AM05 gives Pd₃In₂ [P3̄m1] a formation energy of -0.37 eV per atom.
PET-OMat-S (machine-learned potential) gives Ta₂Cd [I4/mmm] a formation energy of 0.33 eV per atom.
SevenNet-l3i5 (machine-learned potential) gives MgSc₂Ge₂ [P4/mbm] a formation energy of -0.70 eV per atom.
HSE predicts that Ca2NiN2 [C2/m] has a formation energy of -0.55 eV per atom.
RPA@r²SCAN gives Co₂PdSi₂ [P4/mbm] a formation energy of -0.38 eV per atom.
vdW-DF gives Pd3Ge [Pmmn] (remark: doubtful: it includes the strain energy of another functional's geometry) a formation energy of -0.19 eV per atom.
GGA-PBEsol predicts that CoRuNi₂Cu₈ [I4/mmm] has a formation energy of 0.10 eV per atom.
Measurements on SbOCl (P21/c) find a formation enthalpy of -374 kJ/mol (298.15 K). GGA-PBEsol predicts that SbOCl [P4/nmm] has a formation energy of -1.25 eV per atom.
GGA-PBEsol gives CaCuAsF [P4/nmm] a formation energy of -1.76 eV per atom.
r²SCAN gives Hf4NiPd7Al4 [P-43m] a formation energy of -0.81 eV per atom.
As measured, LaBi (Fm-3m) has a formation enthalpy of -53 kcal/mol (NaCl type). HSE predicts that rock-salt LaBi (remark: doubtful: it includes the strain energy of another functional's geometry) has a formation energy of -1.30 eV per atom.
LDA gives MoPdGe₂Si₂ [R3̄m] (remark: doubtful: it includes the strain energy of another functional's geometry) a formation energy of -0.02 eV per atom.
GGA-PBEsol gives LaClAt₂ [R3m] (remark: doubtful: it includes the strain energy of another functional's geometry) a formation energy of -1.75 eV per atom.
r²SCAN gives BaGa₂P₂O₇ [R32] (remark: doubtful: the cell's symmetry or starting geometry may have kept it from a lower structure) a formation energy of -2.18 eV per atom.
HSE06+D3(BJ) gives C22H32Se4 [P-1] (remark: doubtful: it includes the strain energy of another functional's geometry) a formation energy of -0.06 eV per atom.
PET-OMat-S (machine-learned potential) gives Sc₆Ru₃Au₂ [Immm] a formation energy of -0.57 eV per atom.